1. interstitial O near the interface of amorphous HfO2 on amorphous In3GaZn2O8, 1.8 Å into the amorphous In3GaZn2O8 from interface 1, bonded to 1 Hf + 1 O at charge +2, bonded to 1 Hf + 2 Zn at charge -2: DFT-r2SCAN (remark: one site in one model; a metastable level in HSE06; the glass itself may hold the carrier; its depth differs with its charge; the same calculation in HSE06 missed its lab check) transition level above valence band of amorphous In3GaZn2O8 (0/-1) 0.81 eV, transition level above valence band of amorphous In3GaZn2O8 (-1/-2) 0.48 eV
2. O-vacancy defect near the interface of an amorphous Al2O3 film on amorphous In3GaZn2O8, interface 1, depth 1.2 Å into a-Al2O3, 3 aluminum neighbors: TASK (remark: one site in one model; one charge is only metastable; not converged with the cell's size; a lower structure may be missing; the same calculation in HSE06 missed its lab check) transition level above valence band of amorphous In3GaZn2O8 (+2/+1) 4.49 eV, transition level above valence band of amorphous In3GaZn2O8 (+2/0) 3.36 eV